Computed values

cubic boron arsenide (space group F-43m, #216), Si-on-B substitution complexed with a Si-on-B substitution, charge 0, atom: As with 2 B at 1.99 Å and 2 Si at 2.27 to 2.28 Å, 2.3 Å from the defect; r2SCAN ΔSCF (remark: such values missed their lab check; one k-point can split like atoms by about 0.3 eV); ΔBE(As 3d) vs. defect-free bulk -0.57 eV; initial-state As 3d binding-energy shift with respect to the pristine crystal -0.29 eV; screening contribution to the As 3d binding-energy shift with respect to the pristine crystal -0.28 eV
Al2O3/As-terminated GaAs(001), As atom (bonded to 2 Ga at 2.40 to 2.42 Å and 1 Al at 2.68 Å; 0.0 Å from the defect's centre; 0.7 Å into the GaAs from the interface) at an As dangling bond (backed by two Ga and one Al) (charge -1; 0.7 Å into the GaAs from the interface) in a stack; PBEsol ΔSCF on HSE06 geometries (remark: atoms' shifts narrowly missed their lab check; one small model of the interface); defect-induced shift in the As 3d binding energy of the same atom -0.92 eV; ΔEB^initial(As 3d) vs. the same atom without the defect -0.69 eV; final-state contribution to the As 3d core-level shift relative to the same atom without the defect -0.23 eV
CuAu-type In0.5Ga0.5As, Te-on-As substitution complexed with a vacancy on the As sublattice, In and Ga in alternate (001) planes (the real alloy is mostly random), charge +2, atom: As with 2 Ga at 2.41 to 2.49 Å and 2 In at 2.64 to 2.67 Å, 4.0 Å from the defect; r2SCAN ΔSCF (remark: such values missed their lab check; one k-point can split like atoms by about 0.3 eV); ΔBE(As 3d) vs. defect-free bulk 0.55 eV; initial-state As 3d binding-energy shift with respect to the pristine crystal 0.56 eV; screening contribution to the As 3d binding-energy shift with respect to the pristine crystal -0.01 eV
zinc-blende gallium(III) arsenide, Be-on-Ga substitution complexed with a vacancy on the As sublattice, charge 0, atom: As with 1 Be at 2.21 Å and 3 Ga at 2.45 to 2.46 Å, 2.2 Å from the defect; r2SCAN ΔSCF (remark: such values missed their lab check; one k-point can split like atoms by about 0.3 eV); ΔBE(As 3d) vs. defect-free bulk -0.17 eV; initial-state As 3d binding-energy shift with respect to the pristine crystal -0.25 eV; screening contribution to the As 3d binding-energy shift with respect to the pristine crystal 0.08 eV